First-principles data

Q: What does HSE06-D3(BJ)//r2SCAN+rVV10 give for the reaction O-H* + B(NMe2)3 → O-B(NMe2)2* + HNMe2 (first ligand exchange) on α-cristobalite SiO2(101) surface with 4.9 single silanol groups/nm² (1.63 nm² surface cell)?
A: The computed energy gap of the unreacted thin slab including surface states is 7.75 eV, the energy of the slab's highest occupied state with respect to vacuum prior to reaction is -9.19 eV, the position of the initial slab's lowest empty electronic state relative to E_vac is -1.44 eV, the computed E_LUMO − E_HOMO of the thin slab in the TS configuration (surface states counted) is 4.76 eV, the computed HOMO–LUMO gap of the thin slab after reaction (including surface states, any gaseous by-product removed) is 4.55 eV and the energy of the slab's highest occupied state with respect to vacuum after reaction and desorption of any gaseous byproduct is -5.64 eV.